Simulation summary

Calculations on W((CH3)3CN) adsorbed on W(110) with rev-vdW-DF2 (remark: a bond is so stretched that an adsorbate may be little more than its pieces; a ligand is bound by another atom than usual) yield a nearest-neighbour distance from adsorbate W to surface W of 2.45 Å, a smallest bond length between N of the adsorbate and W of the surface of 2.08 Å, a max. C-C bond length (adsorbate) of 1.54 Å and an intra-adsorbate C–N bond length of 1.50 Å.